{"compound": "LuPtGa", "space_group": "Pnma", "system": "r2SCAN structure, axes b < a < c", "method": "r2SCAN with spin–orbit coupling", "ballistic conductance per area (across the (001) plane) [×10¹⁵ S/m²]": 0.312, "ballistic conductance per area (across the (100) plane) [×10¹⁵ S/m²]": 0.547, "ballistic conductance per area (across the (010) plane) [×10¹⁵ S/m²]": 0.494, "ballistic conductance per area (across the (110) plane) [×10¹⁵ S/m²]": 0.531, "ballistic conductance per area (across the (101) plane) [×10¹⁵ S/m²]": 0.492, "ballistic conductance per area (across the (011) plane) [×10¹⁵ S/m²]": 0.459}
{"compound": "pristine (1̄11) facet of m-ZrO₂", "system": "surface Zr atom (bonded to 6 O, and to F of the adsorbate; 0.9 Å below the adsorbate-free surface's top heavy atom; one of 3 alike) beside reacted WF6 (split into F5W (on O and Zr) and F (on Zr)), coverage 0.75 × 10¹⁴ cm⁻²", "method": "HSE06 ΔSCF on r2SCAN+rVV10 geometries", "remark": "its lab check passed, but had no case like this; its calibration, in a metal, may not carry over; other products may be lower; less sure for a transition metal in a compound", "core-level Zr 3d5/2 binding energy (from the vacuum level of the adsorbate-free surface, calibrated to one measured line) [eV]": 187.07}
{"compound": "5-atom Co cluster on the bare ZrN(100) surface", "system": "lowest total energy among the structures sampled, no cluster-surface reaction", "method": "RPBE", "remark": "the same calculation in r2SCAN+rVV10 missed its lab check", "binding energy per atom against isolated adatoms (positive if bound) [eV]": 0.83, "energy to detach one atom as an isolated adatom [eV]": 1.48, "energy per atom relative to the bulk metal [eV]": 1.05, "binding energy per atom against free atoms (positive if bound) [eV]": 3.30, "energy to split into adsorbed clusters of 3 and 2 atoms [eV]": 1.93}
{"compound": "gas-phase ion-pair formation e⁻ + BMe(NEt2) → B(NEt2)⁺ + CH3⁻ + e⁻", "method": "ωB97M-V//ωB97X-D3(BJ)", "remark": "not checked against measurements", "thermochemical threshold energy at 0 K [eV]": 10.78}
{"compound": "Nb-for-Zr substitution at the (010)-plane 180° ferroelectric domain wall in o-phase (Pca2_1) ZrO₂", "system": "tetragonal mode in antiphase across the wall, in-register polar layers (Pbca-like), +1 charge state, defect position (0, 0, 0) in nonpolar parent cell units, one defect every 54 Å² of wall", "method": "r2SCAN+rVV10", "shortest bond of Nb (at its best place at the wall) [Å]": 1.90, "Bader charge of Nb (at its best place at the wall) [e]": 2.89, "shortest bond of Nb (in its preferred domain) [Å]": 1.90, "Bader charge of Nb (in its preferred domain) [e]": 2.89}
{"compound": "amorphous indium zinc oxide with an atomic In:Zn ratio of 5:1", "system": "In atom (neighbours O at 2.07, 2.10, 2.20, 2.22 and 2.23 Å; H at 2.11 Å; nearest metal Zn at 2.96 Å; 2.07 Å from the defect) at an O vacancy holding two H (charge +1; as two H on metals; the missing O was bonded to 3 In; nearest metals In at 2.1 Å, In at 2.1 Å, In at 2.2 Å, Zn at 3.3 Å and Zn at 3.4 Å)", "method": "LAK on r2SCAN geometries", "remark": "a learned potential made the glass; the structure isn't a minimum in HSE06; the isotropic part lacks core polarization; this form is never the stable one in HSE06", "isotropic ¹¹⁵In hyperfine coupling [MHz]": -48.2, "principal ¹¹⁵In hyperfine value (smallest in size) [MHz]": -45.6, "principal ¹¹⁵In hyperfine value (middle in size) [MHz]": -47.6, "principal ¹¹⁵In hyperfine value (largest in size) [MHz]": -51.4}
{"compound": "polar o-phase (Pca21) Hf₀.₅Zr₀.₅O₂ (111) layer between two grounded Rh (111) contacts", "system": "t_FE = 8 cation layers, ordered alloy, Rh (FCC) strained to match the FE, single domain, abrupt metal/FE interfaces, P = 0 for cubic fluorite", "method": "LDA on r2SCAN+rVV10 geometries", "remark": "the same calculation in HSE06 missed its lab check", "electron barrier (interface that the polarization points away from) [eV]": 1.75, "electron barrier (interface that the polarization points toward) [eV]": 1.84, "hole barrier (interface that the polarization points away from) [eV]": 2.22, "hole barrier (interface that the polarization points toward) [eV]": 2.13}
{"compound": "ζ-Nb₂O₅", "system": "Ga substituting for Nb (Ga_Nb), growth conditions chosen to minimise the dopant's formation energy, chemical potentials of -3.64 eV (Ga) and -7.36 eV (Nb) referenced to the elements", "method": "r2SCAN with HSE06 band edges + a polaron self-interaction correction", "remark": "not checked against measurements", "formation energy with Fermi level at valence band top (charge -1) [eV]": 4.97}
{"compound": "the reaction cyclo[C(C(C)(CH3))CHCHC(CH2)CHCH]* → cyclo[C(C(C)(CH3))CHCC(CH2)CHCH]* + H* on Ru(0001)", "method": "RPBE//rev-vdW-DF2", "activation barrier from the adsorbed reactant [eV]": 1.01}
{"compound": "amorphous SiO₂ with 4.1×10¹⁴ OH/cm²", "system": "reaction [C2H3O2]* + RuCp2 → C5H5* + [C2H3O2]Ru(C5H5) (RuCp2 = bis(cyclopentadienyl)ruthenium) at a full inhibitor layer of acetic acid (bound by AcOH + OH* → C2H3O2* + H2O; 3.4 per nm²), less one molecule per cell,, supercell area of 1.45 nm²", "method": "r2SCAN+rVV10", "remark": "not checked against measurements; from a constrained structure, not a true saddle; one patch of a glass that a learned potential made; the slab has a lower form", "transition-state energy (relative to the separated reactants) [eV]": 2.41, "activation barrier (from the adsorbed state) [eV]": 3.02}
{"compound": "TaNF₃* → TaNF₂* + F* on the N-terminated ε-TaN(101̄1) surface", "method": "r2SCAN+rVV10//rev-vdW-DF2", "remark": "the same calculation in rev-vdW-DF2 missed its lab check", "activation barrier from the adsorbed reactant [eV]": 0.59}
{"compound": "CH₃OH(a) → CH₃(a) + OH(a) on chlorine-precovered rhodium (111) at 6.0 Cl nm⁻²", "system": "A = 1.01 nm²", "method": "optB88-vdW//rev-vdW-DF2", "remark": "the same calculation in rev-vdW-DF2 missed its lab check on clean surfaces' barriers", "activation barrier from the adsorbed reactant [eV]": 1.89, "reverse activation barrier from the separately adsorbed products [eV]": 1.60, "energy of the transition state relative to the gas-phase reactant [eV]": 1.04, "energy of the transition state less that on the clean surface, both relative to the gas [eV]": -0.09}
{"compound": "clean Co(0001) compared with amorphous SiO₂ with an OH density of 4.1 nm⁻²", "system": "initial uptake of HfI4 with no inhibitor, at 10 Pa precursor", "method": "transition-state theory on rev-vdW-DF2//r2SCAN+rVV10 (no better than guessing on published processes)", "remark": "this method missed its lab check on sticking probabilities; first steps on ideal surfaces, not a film's selectivity; one patch of a glass that a learned potential made; the reference surface relaxed to a lower form; the slab has a lower form; this approach missed its lab check on selectivity; uptake on Co(0001) may be too high", "log10 of the uptake rate on Co(0001) over that on SiO2 (150 °C)": 0.0, "log10 of the uptake rate on Co(0001) over that on SiO2 (250 °C)": 0.0, "log10 of the uptake rate on Co(0001) over that on SiO2 (350 °C)": 0.2}
{"compound": "a-InGaZnO₄ obtained at a quenching rate of 3 K ps⁻¹", "system": "In atom (bonded to 6 O at 2.13 to 2.42 Å), melt-quench model no. 7, without defects", "method": "LAK on r2SCAN geometries", "remark": "such values missed their lab check, which had only other elements; a learned potential made the glass", "quadrupole coupling C_Q of ¹¹⁵In [MHz]": 188}
{"compound": "Nb_4 cluster on monolayer WSe₂", "system": "lowest total energy among the structures sampled, no cluster-surface reaction", "method": "HSE06+D3(BJ)//r2SCAN+rVV10", "remark": "the same calculation in r2SCAN+rVV10 missed its lab check", "binding energy per atom against isolated adatoms (positive if bound) [eV]": 1.92, "binding energy per atom against free atoms (positive if bound) [eV]": 3.86, "energy to split into adsorbed clusters of 2 and 2 atoms [eV]": 3.97}
{"compound": "single nickel adatom on the silicon (100)-(2×1) surface with one hydrogen atom bonded to every dimer atom", "method": "rev-vdW-DF2", "remark": "the same calculation in r2SCAN+rVV10 missed its lab check on barriers; the adatom is metastable, as it's lower once it enters or rearranges the surface; it lies within the top layers, so is no ordinary adatom", "hopping diffusion barrier in the easiest direction [eV]": 1.243, "hopping diffusion barrier in the second easiest direction [eV]": 1.347}